Relaxed structures from a DFT study of O3 adsorbed on fluorinated bixbyite Y2O3(111), with 9.3 F per nm²

They can include metastable forms and reference structures, such as a clean host or a free molecule. Learned potentials proposed many of the starting structures, and made any amorphous part.

A slab (F18O66Y48), relaxed in r2SCAN+rVV10 with the first 40 atoms held:
132
Lattice="14.9658 0 0 -7.4829 12.9608 0 0 0 25" pbc="T T F"
O -0.028 6.558 5
O -1.793 9.699 5
O 1.81 9.658 5.001
O 3.585 6.307 5.317
O -3.818 6.697 5.316
O 0.222 12.912 5.317
O 9.199 3.11 5.449
O 7.665 6.412 5.45
O 10.955 0.029 5.457
O 5.573 3.434 5.451
O 2.027 3.454 5.459
O 9.457 9.473 5.458
Y 7.277 2.026 5.811
Y 9.565 5.29 5.811
Y 5.596 5.64 5.811
Y -0.003 8.639 5.75
Y -1.866 5.791 5.893
Y 3.393 8.45 5.894
Y -1.538 11.675 5.894
Y 11.103 2.109 6.04
Y 3.754 2.286 6.041
Y 1.62 5.535 6.039
Y 7.582 8.562 6.041
Y -3.504 8.785 6.039
Y 1.873 11.597 6.039
Y 0.318 2.337 6.259
Y -5.621 11.512 6.259
Y 5.294 12.068 6.259
O 1.976 0.774 6.368
O 13.301 1.325 6.368
O 7.161 10.857 6.368
O 5.379 0.816 6.641
O 11.563 4.25 6.64
O 5.496 7.889 6.642
O -0.355 4.382 6.806
O 3.86 10.463 6.805
O -3.515 11.072 6.805
O -1.696 7.598 7.076
O 1.743 7.694 7.076
O -0.058 10.624 7.076
O 7.546 2.284 7.978
O 5.686 5.313 7.967
O 9.233 5.405 7.98
O 11.054 1.893 8.2
O 3.579 2.444 8.206
O 7.797 8.62 8.212
O 1.984 5.154 8.328
O -4.039 8.64 8.34
O 2.045 12.114 8.328
O 0.322 2.215 8.419
O -5.745 11.556 8.415
O 5.406 12.133 8.42
Y 2.065 0.861 8.849
Y 11.041 4.18 8.845
Y 5.824 7.45 8.837
Y 5.587 1.32 8.928
Y 13.179 1.356 8.864
Y 7.203 10.744 8.877
Y 0.012 4.375 9.008
Y -3.725 10.747 9.017
Y 3.69 10.79 9.001
Y 9.124 1.187 9.116
Y 3.939 4.467 9.119
Y 7.486 4.319 9.163
Y 1.856 7.304 9.198
Y 9.363 7.304 9.153
Y -2.102 7.695 9.2
Y 0.231 10.915 9.199
O -3.508 12.885 9.603
F -0.003 0.01 9.704
O 7.258 0.036 9.744
O -1.962 3.471 9.674
O -0.189 6.557 9.671
O 1.918 9.536 9.701
O 5.452 9.512 9.662
O -1.736 9.842 9.69
O 11.283 6.225 9.848
O 3.907 6.667 9.808
O 5.679 3.293 9.895
O 9.341 3.313 9.953
O 7.432 6.417 9.971
O 12.908 1.003 11.137
O 1.937 1.213 11.122
O 7.586 10.697 11.182
O 0.194 4.282 11.28
O -3.942 10.685 11.321
O 3.755 11.023 11.291
O 9.442 0.945 11.363
O 3.559 4.274 11.355
O 9.391 7.714 11.418
O 5.565 1.143 11.547
O 1.822 7.463 11.504
O -1.932 7.635 11.486
O 0.101 10.84 11.501
F 5.64 7.546 11.57
O 7.465 4.281 11.686
F 11.217 4.25 11.66
Y 3.727 0.006 11.812
Y 5.622 9.823 11.826
Y 0.012 0.119 11.923
Y -1.712 3.144 11.9
Y -0.065 6.465 11.932
Y -1.858 9.779 11.948
Y 7.407 0.019 11.973
Y 5.514 3.245 12.044
Y 3.646 6.407 12.011
Y -3.728 6.558 12.04
Y 1.908 9.699 11.955
Y 9.289 3.145 12.096
Y 7.558 6.434 12.11
Y 11.227 0.014 12.261
Y 1.763 3.138 12.317
Y 9.309 9.752 12.338
O -0.079 2.049 12.896
F -1.834 5.312 12.935
F 3.816 8.723 12.902
F -0.005 8.653 13.027
F -1.987 11.838 12.97
F 5.745 11.877 13.007
F -5.687 12.06 12.985
F 11.265 2.143 13.136
F 9.442 5.44 13.055
F 5.484 5.469 13.079
F 7.298 8.69 13.051
F 7.635 1.998 13.174
F 3.633 2.126 13.178
F 1.853 5.343 13.211
F -3.672 8.675 13.165
F 2.019 11.81 13.231
O 9.216 7.704 14.706
O 9.232 9.894 14.791
O 9.195 8.754 15.425

A slab (F18O66Y48), relaxed in r2SCAN+rVV10 with the first 40 atoms held:
132
Lattice="14.9658 0 0 -7.4829 12.9608 0 0 0 25" pbc="T T F"
O -0.028 6.558 5
O -1.793 9.699 5
O 1.81 9.658 5.001
O 3.585 6.307 5.317
O -3.818 6.697 5.316
O 0.222 12.912 5.317
O 9.199 3.11 5.449
O 7.665 6.412 5.45
O 10.955 0.029 5.457
O 5.573 3.434 5.451
O 2.027 3.454 5.459
O 9.457 9.473 5.458
Y 7.277 2.026 5.811
Y 9.565 5.29 5.811
Y 5.596 5.64 5.811
Y -0.003 8.639 5.75
Y -1.866 5.791 5.893
Y 3.393 8.45 5.894
Y -1.538 11.675 5.894
Y 11.103 2.109 6.04
Y 3.754 2.286 6.041
Y 1.62 5.535 6.039
Y 7.582 8.562 6.041
Y -3.504 8.785 6.039
Y 1.873 11.597 6.039
Y 0.318 2.337 6.259
Y -5.621 11.512 6.259
Y 5.294 12.068 6.259
O 1.976 0.774 6.368
O 13.301 1.325 6.368
O 7.161 10.857 6.368
O 5.379 0.816 6.641
O 11.563 4.25 6.64
O 5.496 7.889 6.642
O -0.355 4.382 6.806
O 3.86 10.463 6.805
O -3.515 11.072 6.805
O -1.696 7.598 7.076
O 1.743 7.694 7.076
O -0.058 10.624 7.076
O 7.55 2.277 7.979
O 5.679 5.312 7.966
O 9.23 5.396 7.974
O 11.059 1.89 8.201
O 3.58 2.444 8.208
O 7.792 8.62 8.208
O 1.983 5.157 8.337
O -4.043 8.644 8.333
O 2.048 12.112 8.329
O 0.322 2.216 8.424
O -5.745 11.555 8.414
O 5.406 12.133 8.421
Y 2.067 0.861 8.849
Y 11.042 4.178 8.843
Y 5.819 7.453 8.833
Y 5.595 1.317 8.93
Y 13.177 1.352 8.877
Y 7.199 10.74 8.867
Y 0.008 4.375 9.012
Y -3.718 10.752 9.002
Y 3.692 10.798 9.014
Y 9.133 1.183 9.126
Y 3.941 4.465 9.125
Y 9.36 7.298 9.13
Y 7.488 4.313 9.155
Y 1.855 7.304 9.203
Y -2.107 7.698 9.196
Y 0.234 10.914 9.194
O -3.504 12.886 9.603
F 0 0.006 9.707
O 7.269 0.034 9.749
O -1.965 3.468 9.684
O -0.198 6.564 9.677
O 1.925 9.538 9.708
O 5.444 9.513 9.674
O -1.739 9.84 9.677
O 11.285 6.229 9.829
O 3.914 6.672 9.823
O 5.684 3.291 9.898
O 9.342 3.311 9.947
O 7.424 6.412 9.956
O 1.947 1.205 11.13
O 7.6 10.659 11.145
O 12.914 0.996 11.158
O 0.195 4.289 11.283
O -3.928 10.683 11.309
O 3.756 11.022 11.331
O 9.456 0.955 11.376
O 3.566 4.27 11.359
O 9.384 7.714 11.374
O 5.573 1.136 11.548
O 1.811 7.456 11.504
O -1.958 7.653 11.505
O 0.076 10.817 11.477
F 11.193 4.287 11.644
F 5.676 7.569 11.61
O 7.481 4.283 11.684
Y 3.742 0.013 11.81
Y 5.619 9.83 11.842
Y 0.017 0.134 11.922
Y -1.724 3.14 11.91
Y -0.076 6.467 11.934
Y -1.853 9.79 11.936
Y 7.433 0.004 11.983
Y 5.529 3.238 12.046
Y 3.645 6.41 12.017
Y -3.743 6.559 12.025
Y 1.899 9.697 11.96
Y 9.3 3.129 12.09
Y 7.558 6.424 12.092
Y 11.233 0.005 12.346
Y 1.768 3.147 12.316
Y 9.306 9.757 12.25
O -0.071 2.057 12.896
F -1.847 5.315 12.929
F 3.808 8.68 12.87
F -0.011 8.655 13.032
F -1.991 11.83 12.981
F 5.86 11.854 12.968
F -5.697 11.998 13.009
F 11.284 2.214 13.088
F 5.492 5.465 13.07
F 9.432 5.516 13.102
F 7.429 8.691 13.129
F 7.623 2.008 13.166
F 3.638 2.119 13.178
F 1.861 5.342 13.217
F -3.828 8.657 13.22
F 1.841 11.851 13.161
O 3.935 10.818 14.641
O 11.411 0.038 14.808
O 3.951 11.837 15.398

A slab (F18O66Y48), relaxed in r2SCAN+rVV10 with the first 40 atoms held:
132
Lattice="14.9658 0 0 -7.4829 12.9608 0 0 0 25" pbc="T T F"
O -0.028 6.558 5
O -1.793 9.699 5
O 1.81 9.658 5.001
O 3.585 6.307 5.317
O -3.818 6.697 5.316
O 0.222 12.912 5.317
O 9.199 3.11 5.449
O 7.665 6.412 5.45
O 10.955 0.029 5.457
O 5.573 3.434 5.451
O 2.027 3.454 5.459
O 9.457 9.473 5.458
Y 7.277 2.026 5.811
Y 9.565 5.29 5.811
Y 5.596 5.64 5.811
Y -0.003 8.639 5.75
Y -1.866 5.791 5.893
Y 3.393 8.45 5.894
Y -1.538 11.675 5.894
Y 11.103 2.109 6.04
Y 3.754 2.286 6.041
Y 1.62 5.535 6.039
Y 7.582 8.562 6.041
Y -3.504 8.785 6.039
Y 1.873 11.597 6.039
Y 0.318 2.337 6.259
Y -5.621 11.512 6.259
Y 5.294 12.068 6.259
O 1.976 0.774 6.368
O 13.301 1.325 6.368
O 7.161 10.857 6.368
O 5.379 0.816 6.641
O 11.563 4.25 6.64
O 5.496 7.889 6.642
O -0.355 4.382 6.806
O 3.86 10.463 6.805
O -3.515 11.072 6.805
O -1.696 7.598 7.076
O 1.743 7.694 7.076
O -0.058 10.624 7.076
O 7.556 2.278 7.983
O 5.683 5.309 7.965
O 9.235 5.387 7.981
O 11.049 1.885 8.204
O 3.572 2.447 8.207
O 7.803 8.621 8.203
O 1.978 5.158 8.338
O -4.03 8.648 8.339
O 2.042 12.114 8.332
O 0.315 2.217 8.423
O -5.743 11.55 8.414
O 5.41 12.132 8.413
Y 2.055 0.86 8.844
Y 11.039 4.169 8.845
Y 5.824 7.45 8.826
Y 5.579 1.324 8.924
Y 13.172 1.347 8.875
Y 7.199 10.742 8.859
Y 0.005 4.375 9.011
Y -3.712 10.756 9.003
Y 3.693 10.791 9
Y 9.119 1.173 9.14
Y 3.938 4.469 9.12
Y 9.368 7.299 9.125
Y 7.493 4.314 9.164
Y 1.856 7.306 9.203
Y -2.1 7.704 9.202
Y 0.243 10.925 9.207
O -3.524 12.888 9.595
O 7.24 0.039 9.737
F 14.96 0.003 9.701
O -1.97 3.464 9.684
O -0.197 6.566 9.681
O 1.921 9.537 9.709
O 5.457 9.505 9.655
O -1.716 9.853 9.707
O 11.293 6.226 9.831
O 3.916 6.673 9.818
O 5.684 3.301 9.893
O 7.433 6.423 9.946
O 9.349 3.282 9.972
O 1.915 1.203 11.128
O 12.908 0.98 11.154
O 7.584 10.685 11.16
O 3.803 11.055 11.248
O 0.19 4.288 11.281
O -3.938 10.678 11.3
O 9.403 0.906 11.439
O 3.558 4.275 11.355
O 9.389 7.719 11.369
O 5.511 1.156 11.51
O 1.822 7.447 11.509
O -1.96 7.662 11.51
O 0.129 10.881 11.548
F 5.676 7.571 11.6
O 7.493 4.308 11.651
F 11.178 4.286 11.661
Y 3.698 0.013 11.801
Y 5.617 9.838 11.816
Y -0.014 0.128 11.923
Y -1.732 3.138 11.906
Y -0.074 6.466 11.934
Y -1.835 9.799 11.949
Y 7.327 0.06 11.992
Y 5.526 3.258 12.041
Y 3.65 6.405 12.012
Y -3.742 6.561 12.025
Y 1.931 9.688 11.973
Y 9.284 3.128 12.111
Y 7.564 6.439 12.082
Y 1.756 3.145 12.317
Y 9.307 9.759 12.25
Y 3.728 12.948 12.344
O -0.086 2.053 12.9
F -1.849 5.317 12.924
F 3.837 8.704 12.874
F -0.008 8.654 13.013
F -2.047 11.848 12.951
F 5.769 11.86 13.027
F -5.71 11.998 13.011
F 7.477 2.125 13.114
F 11.338 2.198 13.07
F 5.498 5.464 13.065
F 9.426 5.521 13.11
F 7.432 8.69 13.12
F 3.621 2.123 13.176
F 1.855 5.336 13.22
F -3.831 8.666 13.223
F 2.392 11.438 13.383
O 0.251 12.672 14.49
O 9.598 0.864 14.556
O 8.666 0.253 15.189

A slab (F18O66Y48), relaxed in r2SCAN+rVV10 with the first 40 atoms held:
132
Lattice="14.9658 0 0 -7.4829 12.9608 0 0 0 25" pbc="T T F"
O -0.028 6.558 5
O -1.793 9.699 5
O 1.81 9.658 5.001
O 3.585 6.307 5.317
O -3.818 6.697 5.316
O 0.222 12.912 5.317
O 9.199 3.11 5.449
O 7.665 6.412 5.45
O 10.955 0.029 5.457
O 5.573 3.434 5.451
O 2.027 3.454 5.459
O 9.457 9.473 5.458
Y 7.277 2.026 5.811
Y 9.565 5.29 5.811
Y 5.596 5.64 5.811
Y -0.003 8.639 5.75
Y -1.866 5.791 5.893
Y 3.393 8.45 5.894
Y -1.538 11.675 5.894
Y 11.103 2.109 6.04
Y 3.754 2.286 6.041
Y 1.62 5.535 6.039
Y 7.582 8.562 6.041
Y -3.504 8.785 6.039
Y 1.873 11.597 6.039
Y 0.318 2.337 6.259
Y -5.621 11.512 6.259
Y 5.294 12.068 6.259
O 1.976 0.774 6.368
O 13.301 1.325 6.368
O 7.161 10.857 6.368
O 5.379 0.816 6.641
O 11.563 4.25 6.64
O 5.496 7.889 6.642
O -0.355 4.382 6.806
O 3.86 10.463 6.805
O -3.515 11.072 6.805
O -1.696 7.598 7.076
O 1.743 7.694 7.076
O -0.058 10.624 7.076
O 7.554 2.278 7.985
O 5.682 5.311 7.966
O 9.23 5.393 7.978
O 11.053 1.888 8.203
O 3.58 2.446 8.21
O 7.795 8.62 8.207
O 1.983 5.159 8.338
O -4.037 8.641 8.335
O 2.046 12.119 8.336
O 0.32 2.22 8.422
O -5.745 11.546 8.413
O 5.408 12.132 8.415
Y 2.061 0.859 8.843
Y 11.033 4.171 8.849
Y 5.821 7.449 8.828
Y 5.584 1.323 8.933
Y 13.177 1.352 8.868
Y 7.197 10.742 8.861
Y 0.007 4.378 9.011
Y -3.716 10.75 8.999
Y 3.692 10.795 9.003
Y 9.129 1.194 9.14
Y 3.943 4.468 9.126
Y 9.362 7.299 9.13
Y 7.5 4.313 9.17
Y 1.858 7.305 9.203
Y -2.106 7.697 9.2
Y 0.239 10.918 9.196
O -3.519 12.882 9.589
F 0.003 0.003 9.693
O 7.263 0.038 9.749
O -1.97 3.47 9.686
O -0.195 6.568 9.68
O 1.921 9.539 9.707
O 5.451 9.508 9.665
O -1.731 9.844 9.688
O 11.286 6.221 9.841
O 3.917 6.672 9.825
O 5.691 3.3 9.902
O 9.348 3.303 9.974
O 7.423 6.417 9.961
O 12.918 0.973 11.128
O 1.927 1.198 11.126
O 7.578 10.692 11.165
O 0.203 4.291 11.278
O -3.932 10.687 11.307
O 3.779 11.039 11.287
O 9.422 0.948 11.426
O 3.561 4.271 11.36
O 9.386 7.737 11.362
O 5.531 1.133 11.493
O 1.821 7.458 11.51
O -1.959 7.659 11.508
O 0.092 10.847 11.503
F 5.659 7.578 11.626
O 7.49 4.296 11.697
F 11.172 4.277 11.71
Y 3.714 0.01 11.799
Y 5.614 9.837 11.827
Y -0.005 0.126 11.916
Y -1.722 3.14 11.904
Y -0.073 6.47 11.933
Y -1.85 9.793 11.94
Y 7.372 0.026 11.965
Y 5.531 3.235 12.05
Y 3.645 6.403 12.019
Y -3.747 6.562 12.031
Y 1.91 9.702 11.961
Y 7.555 6.44 12.097
Y 9.272 3.129 12.166
Y 11.22 0.013 12.31
Y 1.763 3.142 12.313
Y 9.305 9.762 12.252
O -0.078 2.05 12.891
F -1.835 5.319 12.919
F 3.813 8.735 12.903
F -0.01 8.661 13.023
F -2.003 11.849 12.974
F 5.757 11.87 13.028
F -5.707 12.001 13.012
F 7.45 2.035 13.118
F 11.443 2.157 13.081
F 5.487 5.462 13.07
F 9.418 5.593 13.107
F 7.428 8.7 13.124
F 3.635 2.11 13.171
F 1.859 5.338 13.221
F -3.829 8.673 13.22
F 2.066 11.698 13.233
O 9.59 1.072 14.688
O 9.47 3.26 14.711
O 9.572 2.151 15.369

A slab (F18O66Y48, net moment 1 μB), relaxed in r2SCAN+rVV10 with the first 40 atoms held:
132
Lattice="14.9658 0 0 -7.4829 12.9608 0 0 0 25" pbc="T T F"
O -0.028 6.558 5
O -1.793 9.699 5
O 1.81 9.658 5.001
O 3.585 6.307 5.317
O -3.818 6.697 5.316
O 0.222 12.912 5.317
O 9.199 3.11 5.449
O 7.665 6.412 5.45
O 10.955 0.029 5.457
O 5.573 3.434 5.451
O 2.027 3.454 5.459
O 9.457 9.473 5.458
Y 7.277 2.026 5.811
Y 9.565 5.29 5.811
Y 5.596 5.64 5.811
Y -0.003 8.639 5.75
Y -1.866 5.791 5.893
Y 3.393 8.45 5.894
Y -1.538 11.675 5.894
Y 11.103 2.109 6.04
Y 3.754 2.286 6.041
Y 1.62 5.535 6.039
Y 7.582 8.562 6.041
Y -3.504 8.785 6.039
Y 1.873 11.597 6.039
Y 0.318 2.337 6.259
Y -5.621 11.512 6.259
Y 5.294 12.068 6.259
O 1.976 0.774 6.368
O 13.301 1.325 6.368
O 7.161 10.857 6.368
O 5.379 0.816 6.641
O 11.563 4.25 6.64
O 5.496 7.889 6.642
O -0.355 4.382 6.806
O 3.86 10.463 6.805
O -3.515 11.072 6.805
O -1.696 7.598 7.076
O 1.743 7.694 7.076
O -0.058 10.624 7.076
O 7.542 2.281 7.975
O 5.686 5.314 7.965
O 9.234 5.406 7.978
O 11.053 1.892 8.198
O 3.58 2.443 8.203
O 7.797 8.621 8.211
O 1.984 5.152 8.32
O -4.038 8.641 8.333
O 2.042 12.115 8.322
O 0.323 2.215 8.416
O -5.746 11.556 8.412
O 5.405 12.134 8.418
Y 5.824 7.45 8.845
Y 2.064 0.86 8.851
Y 5.586 1.321 8.945
Y 13.179 1.356 8.866
Y 11.041 4.182 8.851
Y 7.204 10.745 8.883
Y 0.015 4.373 9.012
Y -3.73 10.744 9.028
Y 3.688 10.791 9.003
Y 9.124 1.187 9.117
Y 3.938 4.468 9.119
Y 7.486 4.323 9.167
Y 1.855 7.305 9.199
Y 9.364 7.306 9.157
Y -2.101 7.694 9.203
Y 0.229 10.914 9.203
O -3.509 12.883 9.601
F -0.004 0.013 9.703
O 7.26 0.035 9.743
O -1.959 3.471 9.669
O -0.187 6.555 9.667
O 1.916 9.536 9.698
O 5.45 9.514 9.658
O -1.738 9.842 9.688
O 11.283 6.229 9.846
O 3.903 6.665 9.803
O 5.678 3.297 9.894
O 9.338 3.313 9.949
O 7.435 6.419 9.973
O 12.904 1.003 11.134
O 1.939 1.215 11.118
O 7.583 10.703 11.183
O 0.195 4.281 11.279
O -3.943 10.687 11.324
O 3.749 11.026 11.289
O 9.44 0.946 11.361
O 3.558 4.274 11.354
O 9.395 7.714 11.416
O 5.564 1.145 11.534
O 1.822 7.463 11.501
O -1.925 7.631 11.481
O 0.101 10.84 11.499
F 11.222 4.247 11.641
F 5.633 7.54 11.552
O 7.462 4.284 11.681
Y 3.725 0.004 11.814
Y 5.621 9.823 11.825
Y 0.012 0.114 11.925
Y -1.712 3.143 11.9
Y -0.064 6.464 11.933
Y 7.407 0.02 11.974
Y 5.516 3.247 12.045
Y 3.646 6.407 12.01
Y -3.727 6.563 12.045
Y 1.906 9.699 11.956
Y -1.861 9.777 11.952
Y 9.288 3.151 12.095
Y 7.562 6.441 12.118
Y 11.225 0.016 12.262
Y 1.763 3.136 12.319
Y 9.309 9.745 12.366
O -0.079 2.048 12.894
F -1.836 5.309 12.932
F 3.816 8.721 12.897
F 9.449 5.418 13.033
F -0.002 8.653 13.025
F 7.272 8.689 13.021
F -1.983 11.843 12.966
F 5.738 11.879 13.003
F -5.683 12.07 12.979
F 11.265 2.147 13.132
F 5.481 5.47 13.077
F -3.648 8.679 13.148
F 7.628 2.003 13.167
F 3.636 2.125 13.174
F 1.853 5.344 13.209
F 2.013 11.815 13.229
O 9.188 7.672 14.596
O 9.202 9.874 14.765
O 9.139 8.7 15.367

A slab (F18O66Y48, net moment 0.9 μB), relaxed in r2SCAN+rVV10 with the first 40 atoms held:
132
Lattice="14.9658 0 0 -7.4829 12.9608 0 0 0 25" pbc="T T F"
O -0.028 6.558 5
O -1.793 9.699 5
O 1.81 9.658 5.001
O 3.585 6.307 5.317
O -3.818 6.697 5.316
O 0.222 12.912 5.317
O 9.199 3.11 5.449
O 7.665 6.412 5.45
O 10.955 0.029 5.457
O 5.573 3.434 5.451
O 2.027 3.454 5.459
O 9.457 9.473 5.458
Y 7.277 2.026 5.811
Y 9.565 5.29 5.811
Y 5.596 5.64 5.811
Y -0.003 8.639 5.75
Y -1.866 5.791 5.893
Y 3.393 8.45 5.894
Y -1.538 11.675 5.894
Y 11.103 2.109 6.04
Y 3.754 2.286 6.041
Y 1.62 5.535 6.039
Y 7.582 8.562 6.041
Y -3.504 8.785 6.039
Y 1.873 11.597 6.039
Y 0.318 2.337 6.259
Y -5.621 11.512 6.259
Y 5.294 12.068 6.259
O 1.976 0.774 6.368
O 13.301 1.325 6.368
O 7.161 10.857 6.368
O 5.379 0.816 6.641
O 11.563 4.25 6.64
O 5.496 7.889 6.642
O -0.355 4.382 6.806
O 3.86 10.463 6.805
O -3.515 11.072 6.805
O -1.696 7.598 7.076
O 1.743 7.694 7.076
O -0.058 10.624 7.076
O 7.548 2.273 7.976
O 5.678 5.313 7.964
O 9.231 5.396 7.972
O 11.059 1.89 8.2
O 3.582 2.443 8.206
O 7.791 8.62 8.206
O 1.982 5.156 8.333
O -4.044 8.645 8.326
O 2.046 12.112 8.324
O 0.321 2.215 8.422
O -5.745 11.555 8.412
O 5.406 12.134 8.42
Y 11.043 4.178 8.848
Y 5.818 7.454 8.838
Y 2.066 0.861 8.851
Y 5.597 1.317 8.944
Y 13.176 1.351 8.884
Y 7.198 10.739 8.87
Y 0.009 4.375 9.017
Y -3.721 10.75 9.007
Y 3.691 10.801 9.02
Y 9.136 1.182 9.13
Y 3.94 4.466 9.126
Y 9.36 7.299 9.129
Y 7.489 4.314 9.155
Y 1.855 7.306 9.204
Y -2.106 7.698 9.197
Y 0.234 10.912 9.197
O -3.506 12.884 9.6
F 0.001 0.005 9.707
O 7.272 0.032 9.748
O -1.963 3.469 9.683
O -0.199 6.563 9.675
O 1.925 9.539 9.709
O 5.442 9.515 9.674
O -1.742 9.84 9.673
O 11.284 6.233 9.825
O 3.912 6.671 9.821
O 5.686 3.294 9.896
O 9.341 3.31 9.943
O 7.426 6.412 9.952
O 1.95 1.209 11.127
O 7.604 10.651 11.14
O 12.915 0.998 11.16
O 0.197 4.291 11.282
O -3.929 10.682 11.308
O 3.752 11.024 11.332
O 9.455 0.958 11.378
O 3.568 4.27 11.358
O 9.386 7.714 11.372
O 5.571 1.137 11.534
O 1.809 7.456 11.502
O -1.958 7.652 11.502
O 0.07 10.812 11.471
F 11.19 4.292 11.628
F 5.68 7.569 11.6
O 7.483 4.286 11.678
Y 3.742 0.014 11.81
Y 5.616 9.833 11.848
Y 0.016 0.138 11.923
Y -1.727 3.138 11.913
Y -0.077 6.468 11.935
Y -1.855 9.789 11.937
Y 7.436 0.001 11.984
Y 5.534 3.238 12.047
Y 3.645 6.412 12.016
Y -3.744 6.559 12.024
Y 1.898 9.701 11.966
Y 9.301 3.128 12.089
Y 7.559 6.426 12.09
Y 1.771 3.15 12.318
Y 9.304 9.756 12.251
Y 3.749 12.959 12.372
O -0.067 2.06 12.894
F -1.851 5.315 12.926
F 3.809 8.669 12.855
F -0.013 8.654 13.032
F -1.992 11.833 12.978
F 5.877 11.855 12.95
F -5.694 11.999 13.004
F 11.285 2.229 13.076
F 5.494 5.466 13.065
F 9.434 5.516 13.1
F 7.431 8.686 13.127
F 1.812 11.858 13.141
F 7.608 2.015 13.157
F 3.642 2.117 13.175
F 1.863 5.343 13.215
F -3.826 8.656 13.217
O 3.936 10.824 14.563
O 11.413 0.053 14.783
O 3.959 11.827 15.357

A slab (F18O66Y48, net moment 1 μB), relaxed in r2SCAN+rVV10 with the first 40 atoms held:
132
Lattice="14.9658 0 0 -7.4829 12.9608 0 0 0 25" pbc="T T F"
O -0.028 6.558 5
O -1.793 9.699 5
O 1.81 9.658 5.001
O 3.585 6.307 5.317
O -3.818 6.697 5.316
O 0.222 12.912 5.317
O 9.199 3.11 5.449
O 7.665 6.412 5.45
O 10.955 0.029 5.457
O 5.573 3.434 5.451
O 2.027 3.454 5.459
O 9.457 9.473 5.458
Y 7.277 2.026 5.811
Y 9.565 5.29 5.811
Y 5.596 5.64 5.811
Y -0.003 8.639 5.75
Y -1.866 5.791 5.893
Y 3.393 8.45 5.894
Y -1.538 11.675 5.894
Y 11.103 2.109 6.04
Y 3.754 2.286 6.041
Y 1.62 5.535 6.039
Y 7.582 8.562 6.041
Y -3.504 8.785 6.039
Y 1.873 11.597 6.039
Y 0.318 2.337 6.259
Y -5.621 11.512 6.259
Y 5.294 12.068 6.259
O 1.976 0.774 6.368
O 13.301 1.325 6.368
O 7.161 10.857 6.368
O 5.379 0.816 6.641
O 11.563 4.25 6.64
O 5.496 7.889 6.642
O -0.355 4.382 6.806
O 3.86 10.463 6.805
O -3.515 11.072 6.805
O -1.696 7.598 7.076
O 1.743 7.694 7.076
O -0.058 10.624 7.076
O 7.553 2.275 7.978
O 5.682 5.311 7.961
O 9.238 5.386 7.978
O 11.048 1.884 8.2
O 3.574 2.447 8.204
O 7.803 8.623 8.2
O 1.979 5.157 8.33
O -4.029 8.65 8.33
O 2.039 12.113 8.323
O 0.313 2.217 8.42
O -5.744 11.55 8.411
O 5.411 12.132 8.409
Y 2.052 0.86 8.847
Y 5.824 7.451 8.833
Y 5.58 1.325 8.944
Y 13.17 1.344 8.886
Y 11.038 4.168 8.854
Y 7.198 10.743 8.862
Y 0.007 4.374 9.017
Y -3.715 10.755 9.009
Y 3.693 10.797 9.008
Y 9.12 1.169 9.143
Y 3.939 4.47 9.121
Y 9.37 7.301 9.123
Y 7.497 4.315 9.168
Y 1.856 7.307 9.205
Y -2.099 7.705 9.204
Y 0.244 10.925 9.214
O -3.528 12.887 9.591
O 7.24 0.037 9.733
F 14.962 0.002 9.701
O -1.969 3.465 9.681
O -0.198 6.566 9.678
O 1.923 9.535 9.706
O 5.454 9.507 9.651
O -1.717 9.855 9.707
O 11.293 6.233 9.823
O 3.916 6.671 9.815
O 5.686 3.307 9.893
O 7.437 6.425 9.94
O 9.347 3.275 9.97
O 1.914 1.205 11.125
O 12.911 0.978 11.158
O 7.582 10.684 11.158
O 3.806 11.067 11.244
O 0.195 4.291 11.278
O -3.94 10.678 11.299
O 9.4 0.899 11.431
O 3.56 4.274 11.354
O 9.391 7.723 11.364
O 5.505 1.158 11.492
O 1.822 7.44 11.506
O -1.959 7.663 11.507
O 0.132 10.881 11.549
O 7.5 4.315 11.643
F 11.169 4.298 11.635
F 5.682 7.573 11.585
Y 3.693 0.016 11.801
Y 5.61 9.845 11.817
Y -0.024 0.131 11.927
Y -1.734 3.134 11.906
Y -0.075 6.464 11.934
Y 7.322 0.063 12.002
Y 5.533 3.259 12.042
Y 3.652 6.404 12.012
Y -3.743 6.563 12.024
Y 1.931 9.682 11.978
Y -1.833 9.8 11.952
Y 9.287 3.119 12.116
Y 7.567 6.441 12.08
Y 1.757 3.145 12.319
Y 9.303 9.761 12.252
Y 3.702 12.945 12.393
O -0.084 2.057 12.899
F -1.854 5.316 12.917
F 3.843 8.689 12.862
F -2.052 11.852 12.944
F 11.361 2.23 13.033
F -0.009 8.648 13.008
F 5.772 11.858 13.032
F -5.711 11.999 13.008
F 7.458 2.14 13.089
F 5.504 5.467 13.059
F 9.429 5.527 13.11
F 7.432 8.688 13.118
F 3.624 2.119 13.172
F 1.859 5.335 13.22
F -3.829 8.668 13.219
F 2.447 11.357 13.403
O 9.72 0.864 14.421
O 0.338 12.683 14.427
O 8.786 0.256 15.104
